DFT results

compound; space group; functional; remark; result
Mg₃O₆Ru; R3̄; r²SCAN; -; "highest magnetic moment on any atom 1.25 μ_B; magnetisation μ0M 0.22 T; absolute spin polarisation at the Fermi level 100 %; energy of the lowest non-ferromagnetic order relative to the ferromagnetic state 43 meV per magnetic atom"
Fe₂InO₄; C2/m; r²SCAN; -; "highest magnetic moment on any atom 3.51 μ_B; magnetisation μ0M 0.00 T; energy of the lowest non-ferromagnetic order relative to the ferromagnetic state -92 meV per magnetic atom"
BNbRu; Cmcm; r²SCAN; the magnetic order is undecided; "highest magnetic moment on any atom 0.95 μ_B; magnetisation μ0M 0.32 T; absolute spin polarisation at the Fermi level 3 %; energy of the lowest non-ferromagnetic order relative to the ferromagnetic state 2 meV per magnetic atom"
Se₄Ta₂Ti; C2/m; r2SCAN+rVV10; the magnetic order is undecided; "highest magnetic moment on any atom 1.01 μ_B; magnetisation μ0M 0.11 T; absolute spin polarisation at the Fermi level 33 %; energy of the lowest non-ferromagnetic order relative to the ferromagnetic state 5 meV per magnetic atom"